Calculated properties

Compound  Case  Theory  Remark  Principal ¹⁴N hyperfine value (smallest in size) [MHz]  Principal ¹⁴N hyperfine value (middle in size) [MHz]  Principal ¹⁴N hyperfine value (largest in size) [MHz]  Core-polarization part of the isotropic ¹⁴N hyperfine coupling [MHz]
hexagonal BN  H_i–C_B center, at the measured lattice, charge +1, spin 1/2, about C3v symmetry, nucleus: N with 3 B at 1.43 to 1.46 Å, 3.23 Å from the atom with the most spin, mean of 3 alike  HSE06  this charge is never the stable one  -0.22  -0.47  4.81  -1.80
wurtzite AlN  O_N–Ge_Al center, charge -1, spin 1/2, about C1 symmetry, nucleus: N with 4 Al at 1.88 to 1.90 Å, 3.47 Å from the atom with the most spin  HSE06  this charge is never the stable one  16.2  16.3  20.6  -1.05